First-principles data

Compound; Functional; Remark; Activation barrier from the separately adsorbed reactants [eV]
the reaction WH2Cp2* + H* → WH2(Cp)* + CpH* on W(110); RPBE//rev-vdW-DF2; "the barrier may be far too high, as the path may not begin at the reactant's lowest pose; only an estimate, as no saddle converged"; 1.61